tetragonal Ge1 Ir1 Nb1 (P$\bar{4}$2m, #111) | BLYP (remark: doubtful: it includes the strain energy of another functional's geometry) | formation energy -0.36 eV/atom
monoclinic As4 Ga6 In1 Sb3 (Cm, #8) | r²SCAN | formation energy -0.32 eV/atom
AgAlSeSO8 (C2/m), C2/m order with 100% unlike pairs | r²SCAN | formation energy -1.47 eV/atom
rhombohedral La4 Pb3 (R$\bar{3}$, #148) | SOGGA (remark: doubtful: it includes the strain energy of another functional's geometry) | formation energy -0.59 eV/atom; vs measured: La4 Pb3 (phase not stated): formation enthalpy = -489.1 kJ/mol (direct isoperibol calorimetry)
rhombohedral Ag2 Hf1 O6 W1 (R3, #146) | GGA-PBEsol | formation energy -1.91 eV/atom
trigonal F6 Li2 Si1 (P321, #150) | GGA-PBEsol | formation energy -3.17 eV/atom; vs measured: formation enthalpy = -688.1 kcal/mol (298 K)
tetragonal Al5 Co4 Ir1 (P4/mmm, #123) | BLYP | formation energy -0.67 eV/atom
tetragonal Ge2 Ir1 Ni2 Ti1 (P4mm, #99) | DFT-LDA (remark: doubtful: it includes the strain energy of another functional's geometry) | formation energy -0.40 eV/atom
tetragonal Ge1 La1 Pt2 Sb1 (P4/nmm, #129) | DFT-LDA (remark: doubtful: it includes the strain energy of another functional's geometry) | formation energy -0.94 eV/atom
monoclinic Hg1 In4 Se3 (P2/c, #13) | DFT-LDA (remark: doubtful: it includes the strain energy of another functional's geometry) | formation energy -0.43 eV/atom
trigonal Au4 Ga3 Pb3 (P3m1, #156) | revTPSS (remark: doubtful: it includes the strain energy of another functional's geometry) | formation energy -0.03 eV/atom
Cd2Zn4S5Se (P3m1) | WC (remark: doubtful: it includes the strain energy of another functional's geometry) | formation energy -0.66 eV/atom